DFT results

[GFN1-xTB (tight binding)] TiMoS4 [P-6m2], Hf substituting for Ti, 1 in 4 (remark: doubtful: it relaxed to a cell whose proportions differ from the given one's by over 8%): density of states within about 0.4 eV of the Fermi energy = 0.428 states/eV per atom
[r²SCAN] Sc4InN5 [Immm], (010) surface, 4.5 Å film: γ_surf = 1.21 J/m²
[GGA-PBE] ordered CdTe0.5Se0.5 [P-4m2]: bulk modulus B = 40 GPa
[SevenNet-0 (machine-learned potential)] ordered Mg0.75Zn0.25O [R-3m], neutral v_Mg (site 1 of 2), 32-atom cell, chemical potentials of the pure elements: defect formation energy = 7.24 eV